DFT results

Crystal & Symmetry & Case & Method & Seebeck coefficient at 900 K and a carrier concentration of 1e+18 cm⁻³ [uV/K] & Seebeck coefficient at 900 K and a carrier concentration of 1e+19 cm⁻³ [uV/K] & Seebeck coefficient at 900 K and a carrier concentration of 1e+20 cm⁻³ [uV/K] \\
\hline
MgAl2Te2Se2 & C2 & electrons & r²SCAN+SOC & -527 & -332 & -170 \\